Simulation summary

[DFT (PBEsol)] ordered Ba₀.₅Sr₀.₅TiO₃ in Fm-3m, +1.5% uniaxial strain along [111]: electron band mass = 0.56 m_e
[RPBE] Hf1 O8 Si2 Sn1 in P2: electron band mass = 0.50 m_e
[DFT (PBEsol)] TiO2 in P3221: electron band mass = 1.17 m_e; vs measured: TiO2 (anatase, I41/amd): electron mass 1 m_e (approximate)
[PBE+D3(BJ)] GeSnS2Se2, sheet, -1.2% biaxial strain in its plane (remark: doubtful: the gap is so narrow that the bands may be inverted): electron band mass = 0.33 m_e